Calculated properties

| Compound | Symmetry | System | Theory | Remark | Result |
|---|---|---|---|---|---|
| amorphous InGaZnO4 (a-InGaZnO4) | - | In atom (bonded to 6 O; 3.84 Å from the defect) at an O vacancy (charge +2; the missing O was bonded to 1 In, 1 Ga and 2 Zn; nearest metals Zn at 1.9 Å, Ga at 2.1 Å, Zn at 2.5 Å, In at 3.0 Å and Ga at 3.1 Å) | r2SCAN | such values missed their lab check, which had only other elements; a learned potential made the glass | indium-115 quadrupolar coupling C_Q 173 MHz; EFG asymmetry parameter η 0.72 |
| methylated amorphous SiO2 (a model of SiOCH), with 2.8 Si-CH3 and 1.4 OH per nm² | - | reaction [C2H3O2]* + Ru(dmbd)(CO)3 → [C2H3O2]Ru(dmbd)(CO)2* + CO (Ru(dmbd)(CO)3 = tricarbonyl(2,3-dimethylbutadiene)ruthenium) at a full inhibitor layer of acetic acid (bound by AcOH + OH* → C2H3O2* + H2O; 0.7 per nm²), 1.45 nm² cell | optB88-vdW//r2SCAN+rVV10 | not checked against measurements; one patch of a glass that a learned potential made; the slab may have a lower form | ΔE_rxn (separated reactants → adsorbed products) 0.89 eV; reaction energy including product desorption, relative to the separated reactants 0.80 eV |
| first intermediate in the aqueous cleavage of the Ge-N bond of Ge(OH)3-NH2 (a cluster model of the oxidised surface of a nitride of Ge) by H2O2 (keeping its O-O bond) | - | 3 further explicit waters, etchant at 1 mol/L, associative path; at this point: adduct | B3LYP-D4/C-PCM | - | r(Ge–N_leaving) 2.066 angstrom |
| diamond-cubic Ge | Fd-3m | I on Ge's site, with the pure elements as reservoirs | rev-vdW-DF2 with HSE06 band edges | an unsure finite-size correction; not checked against measurements | defect formation energy E^f for a mid-gap Fermi level 3.21 eV; lowest-formation-energy charge state at midgap 1 e |
| SiMe3(NEt2) adsorbed on bare α-MoO3(010) | - | non-dissociative adsorption, θ = 0.77 nm⁻² | r2SCAN+rVV10 | the gap nearly closes, so it's sensitive to the cell and method; at best metastable, as a reacted form is lower in r2SCAN+rVV10 | dispersion component of the adsorption energy from the nonlocal correlation functional -0.47 eV |
| mono-H-terminated Si(110), one H per top-layer Si | - | etch step (*Si)(*SiH)SiF2 + H2O(g) → (*Si)SiF2(OH) + *SiH2 (H2O breaking the Si-Si chain bond; once the site has reacted with 1 HF), 1.25 nm² surface cell | r2SCAN+rVV10 | - | difference in zero-point energy between the transition state and the adsorbed state (TS minus adsorbed) -0.11 eV; ΔZPE of the transition state relative to the separated reactants -0.05 eV; zero-point energy contribution to the adsorption energy prior to reaction 0.06 eV; ΔZPE of reaction (separated reactants → product) 0.03 eV |
| molybdenum silicide (MoSi2) | - | surface step with line direction [1-10] on the (110) plane, C11b structure, unreconstructed, one layer high, from the vicinal (2 2 -1) surface with terraces 15.6 Å wide, third lowest-energy edge termination in PBEsol at midway chemical potentials, whose least coordinated atom is Mo with 5 neighbours, with 1 fewer Si atom per period than the crystal and its terraces would have | LDA on rescaled PBEsol geometries | the same calculation in r2SCAN+rVV10 missed its lab check | E_step per period (μ halfway between the pure-element limits) 1568 meV; step line energy at the midpoint of the chemical potential range bounded by the pure elements 348.6 meV/Å; step formation energy per period in the Mo-rich limit (μ_Mo of pure Mo) 1132 meV; step formation energy per period in the Si-rich limit (μ_Si of pure Si) 2004 meV |
| ZB GaAs | - | interstitial W, lowest-energy structure taken separately for each charge | HSE06 | - | relaxation volume ΔV_rel of the +1 charge state, Fermi energy at the valence band edge 8.4 Å³; relaxation volume ΔV_rel of the +1 charge state, Fermi energy at the conduction band edge 27.2 Å³; gradient of formation energy against tensile biaxial strain, (001) plane, charge +1, p-type limit (E_F at VBM) -44 meV/%; rate of change of the formation energy with uniaxial-stress tensile strain along [110], q = +1, Fermi energy at the valence band edge, lowest value over orientations -30 meV/%; maximum strain derivative of the defect formation energy over orientations, uniaxial tension along [110], charge state +1, Fermi level at the VBM -13 meV/% |
| TiIrGe | Pnma | r2SCAN structure, axes b < a < c | LAK + Boltzmann transport with a constant mean free path | not checked against measurements | transverse orbital magnetoresistance Δρ/ρ at Bλ = 100 T nm (averaged over three axes) 0.96 %; transverse orbital magnetoresistance Δρ/ρ at Bλ = 1000 T nm (averaged over three axes) 35 %; orbital Δρ_∥/ρ_0 averaged over three axes at Bℓ = 100 T·nm 0.67 %; orbital Δρ_∥/ρ_0 averaged over three axes at Bℓ = 1000 T·nm 19 % |
| Cr/1H-MoS2 free-standing monolayer with a four-S vacancy cluster made of two adjacent empty columns (one Cr atom) | - | - | r2SCAN+rVV10 | this method missed its lab check | E_bind at the most favourable binding site, free-atom reference, positive when bound 3.07 eV; transition-state energy for penetration relative to the free atom -1.10 eV; E_f at the lowest-energy site (μ_Cr = bulk Cr) 0.68 eV; E_TS for penetration vs. bulk Cr 2.65 eV; ΔE_min (ref. adatom on pristine sheet) -1.70 eV; ΔE_TS for passing through the sheet (ref. adatom on pristine sheet) 0.28 eV |
| amorphous Al2O3 film surface with an areal OH density of 7.2/nm² | - | reaction O-H* + Ru(tmm)(CO)3 → O-Ru(CO)3(tmm·H)* (Ru(tmm)(CO)3 = tricarbonyl(trimethylenemethane)ruthenium) at a full inhibitor layer of acetic acid (bound by AcOH + OH* → C2H3O2* + H2O; 5.4 per nm²), less one molecule per cell,, 1.11 nm² supercell, gas pressure 10 Pa | transition-state theory on r2SCAN+rVV10 | not checked against measurements; one patch of a glass that a learned potential made; the product can fall back, so it assumes a further step that takes 1 s; the reference layer relaxed to a lower form; the slab has a lower form; with estimated vibrations | log10 of the site-normalized net reaction rate in s⁻¹ at 150 °C, with competing channels neglected -25.5; log10 of the site-normalized net reaction rate in s⁻¹ at 250 °C, with competing channels neglected -23.3; log10 of the site-normalized net reaction rate in s⁻¹ at 350 °C, with competing channels neglected -21.8 |
| the gas-phase reaction [GaEt3]2 → 2 GaEt3 | - | - | PBE0-D3(BJ) | the dimer is a loose pair | enthalpy of dissociation at 298 K 25.8 kJ mol⁻¹; reaction entropy change at 298 K, 1 bar 193 J/(mol K) |